DFT results

[r2SCAN+rVV10, from the optical spectrum] Bi3Sr2Sb3 [P4mm]: plasma energy of the free electrons = 6.45 eV
[DFT-r2SCAN] IrLu2GeTe [R3m]: net magnetic moment = 0.00 μB per atom
[DFT-PBEsol] AlLaSi [P63/mmc]: resistivity at 300 K of a square wire 8 nm wide = 62.8 μΩ cm
[r2SCAN+rVV10] CsBrCl4 [P21/c]: computed band gap = 2.31 eV
[DFT-HSE06] AlLiSeS [Cc]: volume = 21.5 Å³ per atom
[r2SCAN+rVV10] ScSI [Pmmn]: hole mass in the heaviest direction = 1.29 mₑ, density-of-states mass of the holes = 0.63 mₑ, holes' distance to the next band at their edge = 0.34 eV, holes' least distance to the next band, among the states near their edge = 0.27 eV, ratio of the heaviest to the lightest electron mass within the layers = 3.8, electron mass in the lightest direction within the layers = 0.97 mₑ
[DFT-PBEsol] Ga3SrGe [I4mm], wavelength: 800, thickness: 10: least plasma energy over polarisations = 2.66 eV, reflectance at 800 nm = 63 %, plasmonic quality −ε1/ε2 at 800 nm = 0.03, lightness L* = 83, redness a* = 0.00, yellowness b* = -3
[DFT-r2SCAN] TiCu2Zn [Fm-3m]: volume = 13.1 Å³ per atom
[DFT-r2SCAN] Sr2SbBr [R-3m]: net magnetic moment = 0.00 μB per atom
[DFT-r2SCAN] Li2IBr [I-42d]: change of the mean refractive index with pressure = 23.17 10⁻³ per GPa, largest stress-optic coefficient = 10.8 per TPa, largest acousto-optic figure of merit for longitudinal sound = 13.59 10⁻¹⁵ s³/kg
[r2SCAN+rVV10] HgRb4P2 [R-3m]: net magnetic moment = 0.00 μB per atom
[DFT-PBE] ZrKS2 [P63/mmc]: volume = 22.5 Å³ per atom
[DFT-HSE06] cesium trichlorostannate [R3c]: computed band gap = 3.43 eV [experiment: CsSnCl3 (phase not stated): band gap 2.8 eV]
[DFT-r2SCAN] aurous cyanide [R3m]: volume = 19.6 Å³ per atom
[r2SCAN+rVV10] Pd2In3 [P-3m1]: spin polarisation of the current, negative for the minority spin = 0.0 %, root-mean-square Fermi velocity = 9.86 10⁵ m/s, lowest plasma frequency of any direction = 4.82 eV, resistivity times mean free path = 14.8 10⁻¹⁶ Ω m², resistivity times mean free path, along the best axis = 13.1 10⁻¹⁶ Ω m², resistivity times mean free path, along the worst axis = 19.6 10⁻¹⁶ Ω m²
[r2SCAN+rVV10] ThMgN2 [P3m1]: density = 7.31 g/cm³, energy above competing phases = 116 meV/atom, cohesive energy = 5.84 eV/atom